Computed values

1. Ru(0001) (clean surface), reaction Ru(tmm)(CO)3 → Ru(tmm)(CO)2* + CO* (Ru(tmm)(CO)3 = tricarbonyl(trimethylenemethane)ruthenium) at a full inhibitor layer of ethanol (bound by EtOH → C2H5O* + ½ H2; 5.7 per nm²), 1.57 nm² of surface per supercell: optB88-vdW//r2SCAN+rVV10 (remark: not checked against measurements; the inhibitors move aside, over an unknown barrier) reaction energy before product desorption, relative to the separated reactants -1.19 eV
2. single-silanol-terminated (101) surface of α-cristobalite SiO<sub>2</sub> with a hydroxyl density of 4.9 nm⁻², etch step (*CH2)SiF2(CH3) + HF(g) + NH3(g) → *CH3 + NH3(g) + SiF3(CH3)(g) (HF breaking the last Si-C back bond, with NH3 as the proton's relay), simulation box with 1.63 nm² in-plane area: RPBE//r2SCAN+rVV10 (remark: not checked against measurements) ΔE<sub>rxn</sub> with reactants and products at infinite separation -1.48 eV, reaction energy before product desorption (relative to isolated reactants) -1.68 eV, combined desorption energy of the two volatile products 0.20 eV
3. the reaction MoO(OH)Cl2* → MoO2Cl2* + H* on Mo(111): rev-vdW-DF2 (remark: this method puts whole depositions too far uphill) ΔE of reaction with adsorbates at infinite separation -0.54 eV
4. reaction Rh(MeCp)(chd)* + H* → Rh(chd)* + MeCpH* on Rh(111), MeCpH: 1-methylcyclopentadiene, chd: 1,3-cyclohexadiene: r2SCAN+rVV10//rev-vdW-DF2 (remark: this method puts whole depositions too far uphill; the slab's lower magnetic state isn't used) ΔE of reaction with adsorbates at infinite separation -1.60 eV